{"compound": "Pt-Pd-Zn compound PtPdZn₂", "space_group": "Pmmm", "method": "PBE", "calculated band gap [eV]": 0.00}
{"compound": "Ni-Cu-Al compound NiCuAl", "space_group": "Imm2", "system": "(010) surface, 8.3 Å film", "method": "PBE", "calculated band gap [eV]": 0.00}
{"compound": "HfSnS4", "space_group": "C2/m", "method": "vdW-DF-cx", "calculated band gap [eV]": 0.00}
{"compound": "Pd-Au compound PdAu", "space_group": "Pm3̄m", "system": "(110) surface, 13.7 Å film", "method": "LDA (VWN)", "calculated band gap [eV]": 0.00}
{"compound": "Si", "system": "(001) film, about 10 Å thick, with In for the outermost Si", "method": "LDA", "calculated band gap [eV]": 0.00}
{"compound": "nickel aluminum arsenide (Ni₂AlAs)", "space_group": "Pmn2₁", "method": "LDA", "calculated band gap [eV]": 0.00}
{"compound": "BiSbSe3", "space_group": "C2/m", "system": "sheet, 1 layer", "method": "HSE06", "calculated band gap [eV]": 1.43}
{"compound": "yttrium nitride (YN)", "system": "(001) thin film, about 15 Å thick", "method": "LDA", "remark": "doubtful: the gap is so narrow that the bands may be crossed or inverted", "calculated band gap [eV]": 0.07}